Formula & Symmetry & Theory & Remark & Enthalpy of mixing ΔH_mix from the P4/mmm end members Hf4IrAu and Hf4IrAg [meV/atom] \\
\hline
AgAuHf8Ir2 & #139 & optB88-vdW & doubtful: it includes the strain energy of another functional's geometry & -0.763 \\